[HSE06-D3(BJ)//r²SCAN+rVV10 with a CCSD(T) cluster correction] α-quartz SiO2(10-10) with 7.6 vicinal silanols per nm², etch step (*O)3SiF + H2O(g) → (*O)2SiF(OH) + *OH (H2O breaking the Si-O back bond), 1.31 nm² cell (remark: not checked against measurements): E_ads = E(surface + reactant) − E(surface) − E(reactant) = -0.76 eV, ΔE (separated reactants → product) = -0.16 eV